Computed values

| formula | system | functional | remark | result |
|---|---|---|---|---|
| slab model of the orthorhombic Pca21 Hf0.5Zr0.5O2 (011) surface (free-standing, 8 cation layers) | polar axis: c, ordering: alternate Hf and Zr planes, cell area: 37 Å², adsorbed per face: 1 H2O/cell, positive-to-negative face transfer: 1 H⁺/cell | one-shot HSE06 on r²SCAN+rVV10 orbitals and geometries | this method missed its lab check; sensitive to the arrangement of H; the k-mesh can miss a band edge | ionisation potential from the bulk valence band maximum at the positively polarised face 8.15 eV; ionization energy from the bulk VBM at the negative polar surface 7.89 eV |
| slab model of the orthorhombic Pca21 ZrO2 (001) surface (free-standing, 6 cation layers) | polar axis [001], substitutions of 2 Cl for one O, 1 per side per 27 Å², surfaces named by the polarization before relaxation | HSE06 on r²SCAN+rVV10 geometries | not checked against measurements; the film left that phase as it relaxed, and what it became depends on the search; the k-mesh can miss a band edge | ionization potential of the positively poled surface 8.44 eV; ionization potential of the negatively polarized surface 8.44 eV; EA of the positively polarized surface 4.20 eV; E_vac − E_CBM at the negative polar face 4.21 eV; computed energy gap (counting any surface states) 4.23 eV |
| isolated slab with 6 metal-atom layers built from bulk P21/c HfO2 in the (001) orientation | p(1×2) cell, clean slab | one-shot HSE06 on r²SCAN+rVV10 orbitals and geometries | not checked against measurements; the k-mesh can miss a band edge | VBM depth below the mean vacuum level of the two faces 8.78 eV; mean electron affinity of the two faces 2.90 eV; computed energy gap (counting any surface states) 5.88 eV |